Calculations on an In atom (bonded to 6 O; 3.97 Å from the defect) at interstitial H (charge +1; as a hydroxyl; nearest metals Zn at 2.5 Å, In at 2.6 Å, In at 2.6 Å, In at 3.3 Å and Zn at 3.4 Å) in a-InGaZnO (In:Ga:Zn = 4:1:1) with HSE06 on r²SCAN geometries (remark: such values missed their lab check, which had only other elements; a learned potential made the glass; the sign means little, as η is near 1) yield a C_Q(¹¹⁵In) of 247 MHz.
With DFT-r2SCAN, we obtain for an In atom (bonded to 6 O at 2.11 to 2.24 Å) in amorphous indium zinc oxide with an atomic In:Zn ratio of 5:1 (pristine, quenched model 7) (remark: such values missed their lab check, which had only other elements; a learned potential made the glass) a C_Q(¹¹⁵In) of 116 MHz and a quadrupolar asymmetry parameter ηQ of 0.76.
With DFT-r2SCAN, we obtain for an In atom (bonded to 5 O; 2.98 Å from the defect) at interstitial H (charge -1; as H on metal; nearest metals In at 1.9 Å, In at 2.0 Å, In at 2.2 Å, In at 3.0 Å and Zn at 3.3 Å) in amorphous indium zinc oxide with an atomic In:Zn ratio of 2:1 (remark: such values missed their lab check, which had only other elements; a learned potential made the glass; usually not the lowest form at this charge; includes a lasting rearrangement of the glass) a C_Q(¹¹⁵In) of 323 MHz and a quadrupolar asymmetry parameter ηQ of 0.46.
Calculations on an In atom (bonded to 6 O; to 7 O without the defect; 2.32 Å from the defect) at an O vacancy (charge +2; the missing O was bonded to 4 In; nearest metals In at 2.1 Å, In at 2.3 Å, In at 2.6 Å, In at 2.7 Å and In at 3.3 Å) in In2O3 with an amorphous structure with DFT-r2SCAN (remark: such values missed their lab check, which had only other elements; a learned potential made the glass) yield a C_Q(¹¹⁵In) of 124 MHz and a quadrupolar asymmetry parameter ηQ of 0.42.
Calculations on an In atom (bonded to 5 O and 1 H; to 6 O without the defect; 2.14 Å from the defect) at an O vacancy holding two H (charge 0; as two H on metals; the missing O was bonded to 2 In and 2 Ga; nearest metals Ga at 2.2 Å, In at 2.3 Å, In at 2.4 Å, Ga at 2.5 Å and In at 3.4 Å) in amorphous In-Ga-Zn oxide (In:Ga:Zn = 2:3:1) with DFT-r2SCAN (remark: such values missed their lab check, which had only other elements; a learned potential made the glass) yield a C_Q(¹¹⁵In) of 159 MHz and a quadrupolar asymmetry parameter ηQ of 0.53.
Calculations on an In atom (neighbours O at 2.09, 2.17, 2.18, 2.22 and 2.23 Å; H at 1.94 Å; nearest metal Ga at 3.09 Å; 1.94 Å from the defect) at an O vacancy holding two H (charge +2; as one H on metal and a hydroxyl; the missing O was bonded to 4 In; nearest metals In at 2.1 Å, In at 2.2 Å, In at 2.5 Å, In at 2.6 Å and Ga at 3.6 Å) in amorphous In-Ga oxide (In:Ga = 2:1) with DFT-r2SCAN (remark: such values missed their lab check, which had only other elements; a learned potential made the glass) yield a C_Q(¹¹⁵In) of 81 MHz and a quadrupolar asymmetry parameter ηQ of 0.67.